| crystal | symmetry | case | method | remark | result |
|---|---|---|---|---|---|
| monoclinic hafnium dioxide | P2_1/c | Nb(Hf)-In(Hf) pair, spin state with total moment 1 μB for defect charge -1 and 2 μB for defect charge -2, metastable form of the defect at charge -1 | HISS | the pair isn't bound at some charges; this method missed its lab check | transition level above valence band (-1/-2) 5.30 eV; transition level below conduction band (-1/-2) 1.28 eV |
| rutile GeO2 | P42/mnm | Fe on Ge's site, charge -1, spin 5/2, about D2h symmetry, nucleus: Ge with 6 O at 1.85 to 1.93 Å, 3.42 Å from the atom with the most spin, mean of 4 alike | DD-PBE0 on HSE06 geometries | - | quadrupole coupling eQVzz/h of ⁷³Ge 11.7 MHz; net spin on the atom (in its Voronoi cell) 0.003 electrons |
| hydroxylated monoclinic ZrO2(001) surface bearing 7.5 bridging OH/nm², after 5.6 OH/nm² were substituted by Br | - | surface unit cell of 1.07 nm² | RPBE//r2SCAN+rVV10 | - | shift of the vacuum level from the unmodified surface (against the potential deep in the slab) 1.50 eV |
| gaseous GaMe2(OtBu) | - | name: (tert-butoxo)dimethylgallium | binary-encounter-Bethe (BEB) theory on G0W0 levels//ωB97X-D3(BJ) | not checked against measurements | electron-impact ionization rate coefficient (Maxwellian electrons, kT = 2 eV) 4.5e-16 m³/s; electron-impact ionization rate coefficient (Maxwellian electrons, kT = 3 eV) 4e-15 m³/s; electron-impact ionization rate coefficient (Maxwellian electrons, kT = 5 eV) 2.8e-14 m³/s; electron-impact ionization rate coefficient (Maxwellian electrons, kT = 10 eV) 1.5e-13 m³/s |
| hexagonal hafnium | P6_3/mmc | Au solute atom at an Hf lattice site near the I2 SF on (0001) | r²SCAN | this method missed its lab check | change in the fault energy per 1% of sites (estimated for a dilute random solution) -22.8 mJ/m² |
| the reaction Ir(CH2CHCH2)(CO)3* → Ir(CH2CHCH2)(CO)2* + CO* on Ir(111) precovered with 7.4 O per nm² | - | 1.61 nm² cell | optB88-vdW//rev-vdW-DF2 | the same calculation in rev-vdW-DF2 missed its lab check on clean surfaces' barriers; a ligand is bound by another atom than usual; an adsorbed state may be short-lived | activation barrier from the adsorbed reactant 0.05 eV |
| α-cristobalite SiO2(101) surface with 4.9 single silanol groups per nm² | - | band of the symmetric Ir-C stretch of CH bonded to two C and Ir (one mode per cell) at the reacting site after the step O-H* + Ir(MeCp)(chd) → O-Ir(chd)* + MeCpH (chd = 1,3-cyclohexadiene), 1.6 nm² supercell | rev-vdW-DF2 | the product may have lower forms | mean length of the stretching bonds 2.118 Å |
| beta-gallia | - | V(O)-Li(Ga) pair, charge +1, spin 1/2, on the Ga site with 4 O at a mean 1.84 Å and the O site with 3 Ga at a mean 1.91 Å, about C1 symmetry, nucleus: Ga with 6 O at 1.92 to 2.07 Å, 2.03 Å from the atom with the most spin | DD-PBE0 on HSE06 geometries | - | quadrupole coupling eQVzz/h of ⁶⁹Ga -11.0 MHz; net spin on the atom (in its Voronoi cell) -0.006 electrons |
| a shorted capacitor of wurtzite Al0.67Sc0.33N (0001) between Mo(110) electrodes | - | 8 cation planes thick, ordered alloy with zigzag chains of the rarer cation, bcc Mo strained to fit the film, abrupt single-domain model, with Sc in place of all the outermost cations at its top interface, polarized away from the top interface | r2SCAN+rVV10 | not checked against measurements | out-of-plane strain in the film's middle (relative to the bulk at the same in-plane lattice) 1.1 %; mean out-of-plane polar cation-anion offset in the bulk 0.50 Å |
| 0.25 ML O(hcp)/Ru(0001)-(2×2) | - | Si atom (bonded to 3 H and N, and to Ru of the surface) of intact adsorbed SiH3(NEt2), areal coverage of 0.99 per square nanometer | r2SCAN on r2SCAN+rVV10 geometries | at best metastable, as a reacted form is lower | Bader charge of Si (ground state) 2.67 e; Bader charge of Si (with the core hole, counting its charge) 1.78 e; adsorbate's gain of Bader electrons with the core hole (which overstates the charge transfer) 0.58 |
| O diffusion along the Σ13 (320)[001] symmetric tilt grain boundary in fcc Cu | - | - | RPBE | the same calculation in r2SCAN missed its lab check | energy of the substitutional O above the most stable state of O there 0.03 eV; energy of the interstitial O above the most stable state of O there 0.00 eV |
| a free-standing (010) film of 6 cation layers cut from polar orthorhombic (Pca21) HfO2 | - | polar axis c, 2×1 cell, bare, doped with 1 Si for Hf per 53 Å² cell, dopants in the second cation layer at the face with the higher vacuum level before doping | r2SCAN on r2SCAN+rVV10 geometries | the same calculation in r2SCAN+rVV10 missed its lab check | segregation energy from the film's middle (negative if favorable) -0.371 eV per Si |
| added Hf atom in a-Zr41Si11N48 | - | relaxation started from the biggest holes in the network, averaged over sites | RPBE on r2SCAN geometries | the same calculation in r2SCAN missed its lab check; a learned potential made the glass; single hops understate the barrier to diffusion | barrier of the easiest single hop 1.50 eV |
| one C atom on free-standing graphene with a 55-77 Stone-Wales defect | - | - | r2SCAN+rVV10 | bonds of the sheet break open; a trap on the path costs more to leave; only between two bound sites, not for getting free; leaving the opening costs more; changing places with one of the sheet's atoms may be far easier | zero-point correction to the barrier to pass through the sheet from where it lands -0.02 eV |
| amorphous indium zinc oxide with an atomic In:Zn ratio of 1:5 | - | Zn atom (bonded to 4 O; 3.68 Å from the defect) at an O vacancy holding one H (charge -1; as H on metal; the missing O was bonded to 2 In and 2 Zn; nearest metals Zn at 1.8 Å, Zn at 2.0 Å, In at 2.3 Å, In at 2.7 Å and Zn at 3.4 Å) | HSE06 on r2SCAN geometries | such values missed their lab check; a learned potential made the glass; it may ionize in a larger cell; metals trap two of the electrons, and in HSE06 such forms are almost never as stable as charge +1 | quadrupole coupling C_Q of ⁶⁷Zn 21.4 MHz |
| metal-ferroelectric-metal stack of (111)-oriented Pca2_1 Hf0.5Zr0.5O2 and Ir(111) electrodes at zero bias | - | 6 cation planes thick, ordered alloy, fcc Ir strained to fit the film, abrupt single-domain model, polarization counted from cubic fluorite, with 1/2 O added and 1/2 H added for each outermost cation at its top interface | LDA on r2SCAN+rVV10 geometries | not checked against measurements; such voltages were far off in lab checks, mostly with the wrong sign | built-in voltage (top electron barrier minus bottom, at zero displacement field) 0.38 V |
| amorphous gallium zinc oxide with an atomic Ga:Zn ratio of 1:1 | - | Ga atom (bonded to 4 O; 3.55 Å from the defect) at an O vacancy with one H 3.9 Å away (charge -1; as H on metal; the missing O was bonded to 3 Ga; the metals nearest to the vacant site are Ga at 1.3 Å, Ga at 1.5 Å, Zn at 1.8 Å, Zn at 3.2 Å and Zn at 3.3 Å) | HSE06 on r2SCAN geometries | such values missed their lab check; a learned potential made the glass; metals trap two of the electrons | quadrupole coupling C_Q of ⁷¹Ga 16.9 MHz |
| amorphous indium gallium zinc oxide with an atomic ratio of In:Ga:Zn = 2:3:1 | - | In atom (bonded to 5 O at 2.08 to 2.17 Å), quenched sample no. 7, free of defects | r²SCAN | such values missed their lab check, which had only other elements; a learned potential made the glass; the sign means little, as η is near 1 | quadrupole coupling C_Q of ¹¹⁵In 161 MHz; field-gradient asymmetry η 0.94 |
| a-InGaZnO4 obtained at a quenching rate of 270 K ps⁻¹ | - | Ga atom (with a share of the trapped electrons; neighbours O at 1.84, 1.93 and 1.98 Å; nearest metal Zn at 2.71 Å; 1.69 Å from the defect) at an O vacancy holding one H (charge -1; as H on metal; the missing O was bonded to 1 In, 1 Ga and 2 Zn; nearest metals Ga at 1.7 Å, Zn at 1.9 Å, In at 2.1 Å, Zn at 2.2 Å and Zn at 3.4 Å) | r²SCAN | such values missed their lab check; a learned potential made the glass; metals trap two of the electrons, and in HSE06 such forms are almost never as stable as charge +1 | quadrupole coupling C_Q of ⁷¹Ga 21.5 MHz; field-gradient asymmetry η 0.27 |
| cubic molybdenum | Im-3m | H_i–H_i defect pair, 108-site supercell, H–H distance 2.20 Å, 2 shared host neighbors, each H coordinated by 4 Mo | RPBE on rescaled r2SCAN geometries | not checked against measurements | binding energy (positive if they attract) 0.029 eV |
| insertion reaction BCl3 + SiHCl → BCl2SiHCl2 in the gas phase | - | - | r2SCAN-D4//ωB97X-D3(BJ) | - | reaction enthalpy at 298 K -207.3 kJ/mol |
| aqueous scission of the germanium–silicon bond in GeH3-SiH3 (a molecular model for SiGe) by HF in the presence of H3O⁺ | - | 3 additional explicit water molecules, 1 M preassociated etchant, direct pathway without adduct formation | ωB97M-V/C-PCM//B3LYP-D4 | this method missed its lab check; ωB97M-V's barriers for Ge and SiGe are far above those from measured etch rates | Gibbs energy barrier at 25 °C (largest rise from the reactants or any minimum reached first) 208.7 kJ/mol; log10 of the Eyring rate per bond in s⁻¹ (25 °C, 1 mol/L of preassociated etchant) -23.8 |
| third transition state in the aqueous cleavage of the B-N bond of B(NH2)(OH)-NHB(NH2)2 (a cluster model of boron nitride) by water | - | 3 further explicit waters, in pure water, associative path; at this point: H transfer | B3LYP-D4/C-PCM | - | B-N distance (bond to the leaving group) 1.568 Å; magnitude of the imaginary frequency 979 cm-1 |
| hydroxylated α-Al2O3(0001) slab bearing 15.3 bridging OH per square nanometer of surface | - | band of the O-H stretch of hydrogen-bonded OH bonded to Hf (one mode per cell) at the reacting site after the step O-H* + O-Hf(OH)3* → (O)2Hf(OH)2* + H2O (earlier: HfCl4 binds at O-H and loses Cl as HCl, then H2O replaces the grafted group's Cl with OH, releasing HCl (three times)), 1.4 nm² supercell | r2SCAN+rVV10 | such values missed their lab check in r2SCAN+rVV10; the product may have lower forms; rough for a hydrogen-bonded group | anharmonic wavenumber (Morse estimate) 3540 cm-1 |